Calculated properties

Within r²SCAN, a Ga vacancy with added 2 H near the interface of amorphous SiO2 on amorphous InGaZnO4 (model 2) (2.4 Å from interface 1 on the amorphous InGaZnO4 side) (remark: one site in one model; includes a wider rearrangement of the stack; not checked against measurements) is found to have an Eb (positive = bound) vs. 2 isolated interstitial H atoms 5.0 Å into a-InGaZnO4, EF at the VBM of a-InGaZnO4 of 0.10 eV and a H binding energy, positive when bound, referenced to 2 separate H_i 5.0 Å into a-InGaZnO4, EF at mid-gap of a-InGaZnO4 of 1.50 eV.